When decomposition of adsorbed Al(CH3)2Br to adsorbed Al(CH3)Br and adsorbed CH3 on the Mo(111) surface is calculated with harmonic transition-state theory on optB88-vdW//rev-vdW-DF2 (remark: the same calculation in rev-vdW-DF2 missed its lab check on barriers), the log10 of the rate constant of the forward reaction in s⁻¹ at 200 °C is 7.1, the log10 of the rate constant of the forward reaction in s⁻¹ at 300 °C is 8.0, the log10 of the rate constant of the forward reaction in s⁻¹ at 400 °C is 8.7, the log10 of the reverse rate coefficient in s⁻¹ per surface site at 300 °C, for unit coverages of the reacting species is 8.4 and the log10 of the reactive sticking coefficient at 300 °C is 0.0.
We ran DD-PBE0 on r2SCAN+rVV10 cells on organosilicate glass (SiCOH) with two methyl groups to three Si (remark: the glass is a bond-switching model) and found that its calculated band gap measured between the tail-state edges is 9.95 eV.